DFT results

r2SCAN predicts that a Zn atom (neighbours O at 1.88, 1.94 and 1.95 Å; nearest metal Zn at 2.82 Å; 2.14 Å from the defect) at an O vacancy (charge +1; the missing O was bonded to 4 Zn; nearest metals Zn at 1.9 Å, Zn at 1.9 Å, Zn at 2.1 Å, Zn at 2.8 Å and Ga at 3.3 Å) in a-GaZnO (Ga:Zn = 1:1) (remark: not checked against measurements; a learned potential made the glass; the isotropic part lacks core polarization; this form is never the stable one in HSE06) has an A_iso(⁶⁷Zn) of 18.2 MHz, a ⁶⁷Zn hyperfine principal value (smallest in magnitude) of 14.6 MHz, a ⁶⁷Zn HFC tensor principal value of intermediate magnitude of 17.8 MHz and a ⁶⁷Zn HFC tensor principal value of greatest magnitude of 22.3 MHz. HSE06 on r2SCAN geometries predicts that a Zn atom (neighbours O at 1.81, 1.83 and 2.15 Å; nearest metal Ga at 3.22 Å; 4.5 Å from the defect) at an O vacancy (charge +1; the missing O was bonded to 3 In and 1 Ga; nearest metals In at 2.3 Å, Ga at 2.3 Å, In at 2.4 Å, In at 2.5 Å and In at 3.6 Å) in a-InGaZnO4 at a low density of 4.75 g/cm³ (remark: not checked against measurements; a learned potential made the glass; the isotropic part lacks core polarization; this form is never the stable one in HSE06) has an A_iso(⁶⁷Zn) of -6.7 MHz, a ⁶⁷Zn hyperfine principal value (smallest in magnitude) of -6.2 MHz, a ⁶⁷Zn HFC tensor principal value of intermediate magnitude of -6.8 MHz and a ⁶⁷Zn HFC tensor principal value of greatest magnitude of -7.2 MHz. r2SCAN predicts that a Zn atom (neighbours O at 1.88, 1.90 and 2.08 Å; H at 1.76 Å; nearest metal Zn at 2.69 Å; 1.76 Å from the defect) at an O vacancy holding two H (charge +1; as two H on metals; the missing O was bonded to 4 Zn; nearest metals Zn at 1.8 Å, Zn at 2.1 Å, Zn at 2.5 Å, Zn at 2.8 Å and Ga at 3.4 Å) in amorphous In-Ga-Zn oxide (In:Ga:Zn = 1:3:6) (remark: a learned potential made the glass; the structure isn't a minimum in HSE06; the isotropic part lacks core polarization; this form is never the stable one in HSE06) has an A_iso(⁶⁷Zn) of -22.2 MHz, a ⁶⁷Zn hyperfine principal value (smallest in magnitude) of -13.8 MHz, a ⁶⁷Zn HFC tensor principal value of intermediate magnitude of -22.3 MHz and a ⁶⁷Zn HFC tensor principal value of greatest magnitude of -30.4 MHz. LAK on r2SCAN geometries gives a Zn atom (neighbours O at 1.89, 1.92, 2.03 and 2.13 Å; H at 1.80 Å; nearest metal Zn at 2.94 Å; 1.8 Å from the defect) at interstitial H (charge 0; as H on metal; nearest metals Zn at 1.8 Å, In at 2.0 Å, Zn at 3.1 Å, In at 3.1 Å and Zn at 3.1 Å) in amorphous indium gallium zinc oxide with an atomic ratio of In:Ga:Zn = 4:2:3 (remark: a learned potential made the glass; the structure isn't a minimum in HSE06; the isotropic part lacks core polarization; this form is never the stable one in HSE06) an A_iso(⁶⁷Zn) of -52.9 MHz, a ⁶⁷Zn hyperfine principal value (smallest in magnitude) of -38.7 MHz, a ⁶⁷Zn HFC tensor principal value of intermediate magnitude of -45.7 MHz and a ⁶⁷Zn HFC tensor principal value of greatest magnitude of -74.3 MHz. LAK on r2SCAN geometries gives a Zn atom (neighbours O at 2.03, 2.03, 2.04 and 2.09 Å; nearest metal Zn at 3.14 Å; 4.59 Å from the defect) at an O vacancy (charge +1; the missing O was bonded to 2 In and 1 Ga; nearest metals Ga at 1.8 Å, In at 2.0 Å, In at 2.9 Å, In at 3.3 Å and Zn at 3.3 Å) in amorphous indium gallium zinc oxide with an atomic ratio of In:Ga:Zn = 3:1:1 (remark: not checked against measurements; a learned potential made the glass; the isotropic part lacks core polarization; this form is never the stable one in HSE06) an A_iso(⁶⁷Zn) of 37.7 MHz, a ⁶⁷Zn hyperfine principal value (smallest in magnitude) of 36.1 MHz, a ⁶⁷Zn HFC tensor principal value of intermediate magnitude of 36.5 MHz and a ⁶⁷Zn HFC tensor principal value of greatest magnitude of 40.5 MHz. r2SCAN predicts that the metal with the most spin at an O vacancy (charge +1) in amorphous indium gallium zinc oxide with an atomic ratio of In:Ga:Zn = 1:1:2 (remark: not checked against measurements; a learned potential made the glass; the isotropic part lacks core polarization; such forms are almost never the stable ones; most sites may ionize in a larger cell) has an isotropic ⁶⁷Zn hyperfine coupling (mean over 4 sites where that is Zn) of 268 MHz, an isotropic ⁶⁷Zn hyperfine coupling (lowest of 4 sites where that is Zn) of 197 MHz, an isotropic ⁶⁷Zn hyperfine coupling (highest of 4 sites where that is Zn) of 349 MHz and a scatter (1σ) of the isotropic ⁶⁷Zn hyperfine coupling (over 4 sites where that is Zn) of 65 MHz. HSE06 on r2SCAN geometries gives a Zn atom (neighbours O at 1.97, 2.01, 2.03 and 2.12 Å; nearest metal Zn at 2.90 Å; 2.29 Å from the defect) at an O vacancy (charge +1; the missing O was bonded to 2 In and 2 Zn; nearest metals In at 1.7 Å, Zn at 2.0 Å, Zn at 2.3 Å, Ga at 3.0 Å and In at 3.1 Å) in amorphous indium gallium zinc oxide with an atomic ratio of In:Ga:Zn = 1:1:4 (remark: not checked against measurements; a learned potential made the glass; the isotropic part lacks core polarization; this form is never the stable one in HSE06) an A_iso(⁶⁷Zn) of 42.0 MHz, a ⁶⁷Zn hyperfine principal value (smallest in magnitude) of 38.8 MHz, a ⁶⁷Zn HFC tensor principal value of intermediate magnitude of 40.7 MHz and a ⁶⁷Zn HFC tensor principal value of greatest magnitude of 46.6 MHz. r2SCAN gives a Zn atom (neighbours O at 1.99, 2.06, 2.13 and 2.19 Å; H at 1.79 Å; nearest metal Zn at 2.86 Å; 1.79 Å from the defect) at interstitial H (charge 0; as H on metal; nearest metals Zn at 1.7 Å, Zn at 1.8 Å, Zn at 2.4 Å, Zn at 2.7 Å and Zn at 3.4 Å) in a-GaZnO (Ga:Zn = 1:5) (remark: a learned potential made the glass; the structure isn't a minimum in HSE06; the isotropic part lacks core polarization; this form is never the stable one in HSE06) an A_iso(⁶⁷Zn) of -6.5 MHz, a ⁶⁷Zn hyperfine principal value (smallest in magnitude) of 4.1 MHz, a ⁶⁷Zn HFC tensor principal value of intermediate magnitude of -9.3 MHz and a ⁶⁷Zn HFC tensor principal value of greatest magnitude of -14.2 MHz.